1. K3SiF7 (space group P4/mbm): r²SCAN DOS effective mass m_d* of the conduction band 0.55 m0, effective density of states in the conduction band at 300 K 1e+19 cm^-3, energy difference between the first and second conduction bands 2.25 eV, hole effective mass 7.9 m0, m_dh* 29 m0, effective density of states at the valence band edge at 300 K 3.9e+21 cm^-3
2. SrLaI4 (space group C2/c): r²SCAN+rVV10 bandgap calculated with spin–orbit coupling (SOC) 0.00 eV
3. K3CaIrO6 (space group R-3c): r²SCAN worst-axis resistivity scaling figure of merit ρ_0 × λ 103 ×10⁻¹⁶ Ω m², spin polarisation of the current 100 %
4. ZrPoO (space group P4/nmm): r²SCAN+rVV10 principal EFG component V_zz at the Zr site 6.17 ×10²¹ V/m², zirconium electric field gradient (EFG) asymmetry parameter 0.00, magnitude of e²qQ/h at the Zr site 26.3 MHz, frequency of the uppermost Zr NQR line 7.88 MHz, principal EFG component V_zz at the Po site -19.8 ×10²¹ V/m², polonium electric field gradient (EFG) asymmetry parameter 0.00
5. Hf4PTe5 (space group C2/m): r²SCAN+rVV10 mean net atomic charge of Hf from Bader analysis 1.71 e, mean net atomic charge of P from Bader analysis -2.11 e, mean net atomic charge of Te from Bader analysis -0.94 e
6. Mg3AuIn (space group Pm-3m): r²SCAN principal EFG component V_zz at the In site -9.06 ×10²¹ V/m², indium electric field gradient (EFG) asymmetry parameter 0.00, magnitude of e²qQ/h at the In site 169 MHz, frequency of the uppermost In NQR line 28.2 MHz
7. CaGe2NbO7 (space group C2): r²SCAN average volume per atom 13.1 Å^3/atom
8. C10H24Cl2GeP2 (space group C2/c): r²SCAN+rVV10 CBM effective mass 1.90 m0
9. CaY2PdO6 (space group P21/c): r²SCAN average volume per atom 12.6 Å^3/atom
10. Li2CdSn (space group F-43m), 119Sn Mössbauer effect: r²SCAN Sn Mössbauer shift δ (w.r.t. CaSnO3 or SnO2) 1.80 mm/s, Sn quadrupole splitting 0.00 mm/s
11. BaSn(IO3)6 (space group R3): r²SCAN principal EFG component V_zz at the Ba site 6.75 ×10²¹ V/m², barium electric field gradient (EFG) asymmetry parameter 0.00, magnitude of e²qQ/h at the Ba site 38.5 MHz, frequency of the uppermost Ba NQR line 19.3 MHz, principal EFG component V_zz at the Sn site -0.25 ×10²¹ V/m², tin electric field gradient (EFG) asymmetry parameter 0.00
12. Au2AgGa (space group P4/mmm): r²SCAN ⟨ε_2^inter⟩ (800–2500 nm) 26